Relaxed structures from a DFT study of Mg on Zr's site next to Ti on Zr's site in ZrO2 (P21/c)

They can include metastable forms, forms that only their symmetry keeps from distorting, and reference structures, such as a clean host or a free molecule. Many lattices were held, and may come from another functional. Learned potentials proposed many of the starting structures, and made any amorphous part.

A supercell with the defect (1 Mg, 96 O, 1 Ti and 46 Zr atoms, charge -1, net moment 1 μB), relaxed in HSE06:
144
Lattice="-4.2917 -10.4497 -5.2508 4.2917 -10.4497 5.2508 -11.1685 5.2249 5.2802" pbc="T T T"
Zr -3.402 -10.244 -3.766
O -4.959 -9.121 -2.748
O -4.524 -11.81 -2.459
O -4.485 -6.575 -2.495
O -7.757 -9.54 -1.87
O -2.607 -14.78 -1.826
O -2.621 -9.55 -1.848
O -2.592 -4.241 -1.846
Zr -6.063 -10.663 -1.517
Zr -6.071 -5.473 -1.522
Zr -3.814 -13.296 -1.077
Zr -8.969 -8.07 -1.091
Zr -3.802 -8.065 -1.097
O -2.166 -17.398 -0.787
O -7.262 -12.151 -0.795
O -2.117 -12.156 -0.78
O -12.41 -6.932 -0.759
O -7.263 -6.948 -0.772
O -2.112 -6.921 -0.775
O -0.215 -9.166 -0.155
O -0.206 -19.621 -0.11
O -5.376 -14.398 -0.115
O -0.228 -14.399 -0.125
O -10.527 -9.182 -0.115
O -5.387 -9.185 -0.124
O -10.521 -3.955 -0.108
O -5.385 -3.958 -0.12
O -0.255 -3.949 -0.125
O -4.937 -11.721 0.149
O -10.076 -6.503 0.149
O -4.927 -6.494 0.14
O -3.039 -13.974 0.798
O -8.19 -8.757 0.789
O -3.06 -8.74 0.79
O -13.332 -3.537 0.807
O -8.191 -3.515 0.808
O -3.033 -3.51 0.765
Zr -1.321 -18.093 1.089
Zr -6.503 -12.85 1.116
Zr -1.346 -12.83 1.105
Zr -11.657 -7.621 1.122
Zr -6.489 -7.616 1.118
Zr -1.321 -7.65 1.133
Zr -11.654 -2.387 1.123
Zr -6.501 -2.376 1.119
Zr -1.272 -2.415 1.148
Zr -4.242 -15.462 1.538
Zr 0.909 -15.442 1.519
Zr -9.401 -10.233 1.548
Zr -4.252 -10.233 1.54
Zr 0.905 -10.219 1.53
Zr -9.401 -5.005 1.54
Zr -4.207 -5.001 1.546
Zr 0.937 -5.023 1.526
Zr -4.243 0.239 1.492
O -2.567 -11.373 1.848
O -2.521 -0.893 1.763
O -2.53 -16.587 1.85
O -7.696 -11.356 1.861
O -12.84 -6.133 1.868
O -7.697 -6.142 1.86
O -2.501 -6.136 1.859
O -7.706 -0.901 1.856
O -0.75 -9.206 2.414
O -5.799 -14.33 2.514
O -0.667 -14.349 2.51
O -10.969 -9.111 2.528
O -5.817 -9.106 2.516
O -10.956 -3.881 2.515
O -5.79 -3.885 2.505
O -0.63 -3.919 2.516
O -5.803 1.339 2.488
O -5.347 -17.023 2.779
O -10.505 -11.773 2.784
O -5.368 -11.79 2.779
O -0.222 -11.82 2.757
O -0.175 -6.688 2.827
O -10.509 -6.566 2.778
O -5.356 -6.568 2.767
O -10.527 -1.334 2.788
O -5.361 -1.337 2.753
O -8.606 -14.763 3.432
O -3.473 -14.78 3.437
O -8.623 -9.527 3.427
O -3.488 -9.548 3.426
O 1.56 -9.378 3.425
O -8.619 -4.311 3.418
O -3.447 -4.327 3.417
O -8.639 0.923 3.427
Zr -6.918 -15.9 3.745
Zr -1.75 -10.626 3.716
Zr -12.082 -5.445 3.746
Zr -6.919 -5.448 3.746
Zr -6.942 -0.214 3.736
Zr -12.079 -10.678 3.757
Zr -6.93 -10.674 3.759
Zr -1.726 -5.503 3.756
Zr -12.078 -0.221 3.769
Zr 0.399 -13.316 4.148
Zr -9.848 -13.316 4.173
Zr -4.662 -13.276 4.168
Zr -9.825 -8.054 4.182
Zr -4.69 -8.064 4.177
Ti 0.612 -8.091 4.199
Zr -9.821 -2.836 4.169
Zr -4.665 -2.848 4.157
Zr -9.873 2.456 4.165
O -2.957 -12.155 4.481
O -8.139 -12.143 4.503
O 2.143 -12.011 4.503
O -8.143 -6.9 4.516
O -2.983 -6.933 4.48
O -8.126 -1.699 4.484
O -1.015 -9.135 5.079
O -6.239 -3.958 5.131
O -6.241 -9.182 5.153
O -10.972 -11.708 5.398
O -5.792 -11.721 5.407
O -0.624 -11.711 5.374
O -10.96 -6.483 5.405
O -5.801 -6.494 5.394
O -0.651 -6.464 5.417
O -10.939 -1.269 5.427
O -5.786 -1.271 5.392
O -10.879 3.847 5.514
O -3.89 -8.751 6.043
O 1.23 -8.698 5.999
O -3.906 -3.516 6.044
O -9.065 -8.743 6.06
O -9.045 -3.531 6.05
O -9.049 1.673 6.062
Zr -2.178 -7.605 6.348
Zr -7.383 -7.548 6.436
Zr -7.335 -2.398 6.376
Zr -5.119 -10.199 6.803
Zr -5.125 -5.024 6.822
O -8.574 -11.353 7.134
O -3.381 -6.125 7.107
O -8.543 -0.916 7.128
O -8.619 -6.144 7.183
O -6.695 -9.094 7.785
O -6.639 -3.834 7.753
O -6.18 -6.554 8.008
Mg -7.806 -5.227 8.884
